Simulation summary

We ran HSE06 on Cs2KRbTe6 (space group Cm) and found that its computed lowest direct bandgap is 1.445 eV.
We ran HISS on C22H14N2 (space group P21/c) (at 6 GPa) and found that its computed lowest direct bandgap is 2.733 eV.
We ran rev-vdW-DF2 on ZrSnPtS₆ (space group P3m1) (+0.5% (0001) biaxial strain) and found that its computed lowest direct bandgap is 1.124 eV.
When Rb₂LaSbTe₃S (space group Pm) is calculated with evGW@r2SCAN, the computed lowest direct bandgap is 2.738 eV.
We ran HSE06 on Rb₂K₂HgP₂ (space group R-3m) and found that its computed lowest direct bandgap is 1.689 eV.
When BaHfAsPO₈ (space group Cm) (+1.6% (100) biaxial strain) is calculated with B3LYP, the computed lowest direct bandgap is 6.688 eV.
When C₁₀H₂F₄O₂Te (space group P-1) is calculated with r2SCAN+D4, the computed lowest direct bandgap is 2.877 eV.
When GaP (gallium(III) phosphide) (space group R-3m) (shear strain of +4.5% between the [11-20] and [1-100] directions) is calculated with PBE0@PBE, the computed lowest direct bandgap is 2.442 eV. Experiment gives unstrained GaP (F-43m) a smallest direct gap of 2.9 eV (0 K).
When BeCd₂Te₂Se (space group Cm) (lattice parameters set to BeZn₂Te₂Se values) is calculated with HSE12, the computed lowest direct bandgap is 2.012 eV.
We ran PBEsol+D3 on C₉H₈BrNO (space group P-1) (external pressure of 6 GPa) and found that its computed lowest direct bandgap is 2.632 eV.
When ordered CdS₀.₄Se₀.₆ (space group I4/mmm) (uniaxially strained by -3.6% along [001], zero transverse strain) is calculated with r²SCAN (remark: doubtful: the gap is so narrow that the bands may be crossed or inverted), the computed lowest direct bandgap is 0.934 eV.
When Cu2ZnSiSe4 (space group Pmn21) (at 1.5 GPa) is calculated with HSE06, the computed lowest direct bandgap is 1.795 eV and the median optical transition energy is 6.157 eV. In the lab, Cu2ZnSiSe4 (wurtz-stannite, Pmn21) at ambient pressure shows a smallest direct gap of 2.35 eV (300 K).
We ran HSE06 on ordered Mg₀.₅Zn₀.₅S₀.₇₅Te₀.₂₅ (space group R3m) (lattice parameters set to Mg₂Cd₂S₃Te values) and found that its computed lowest direct bandgap is 1.088 eV.
When ordered GaP₀.₆As₀.₄ (space group C2) (shear strain of +1.12% between the [010] and [001] directions) is calculated with LDA, the computed lowest direct bandgap is 1.015 eV. In experiments on GaP0.6As0.4 (alloy, F-43m), the smallest direct gap is 2.16 eV (polycrystal, 1e+17 carriers per cm³, 300 K, electroreflectance).
When Nb₂MoO₈ (space group Cmm2) (+1% (001) biaxial strain) is calculated with MGGAC, the computed lowest direct bandgap is 2.172 eV.
We ran LDA on ZnMg₂S₃ (space group P3m1) and found that its computed lowest direct bandgap is 2.559 eV.
When Hg₂PbSiP₄ (space group I-4) is calculated with PBE0, the computed lowest direct bandgap is 1.146 eV.
When Mg₂Pb₃GeSn₂Te₈ (space group C2/m) is calculated with GGA-PBEsol, the computed lowest direct bandgap is 0.190 eV.
We ran GGA-PBEsol on Lu₃CuGeS₇ (space group P6₃) (external pressure of 10 GPa) and found that its computed lowest direct bandgap is 1.525 eV.
We ran LDA on β-acetonitrile (MeCN) (under uniaxial strain of +4.5% in the [010] direction) and found that its computed lowest direct bandgap is 6.619 eV.
We ran DD-RSH-CAM on C₁₆H₄F₆N₂S₂ (space group P-1) and found that its computed lowest direct bandgap is 4.425 eV.
When Pb₂CaB₆O₁₂ (space group R-3) (-2.25% equibiaxial strain in (0001), other strain components zero) is calculated with revM11, the computed lowest direct bandgap is 10.76 eV.
We ran HSE06 on ordered FrNa₀.₅Li₀.₅Se (space group P-4m2) (under uniaxial strain of +1.5% in the [100] direction) and found that its computed lowest direct bandgap is 2.738 eV, its median optical transition energy is 6.453 eV, its E_strained − E_unstrained is 0.368 meV atom⁻¹ and its uniaxial normal stress (compression negative) is 0.321 GPa.
When Ag₂GeS₂Te (space group Cmc2₁) is calculated with HSE06, the computed lowest direct bandgap is 1.459 eV.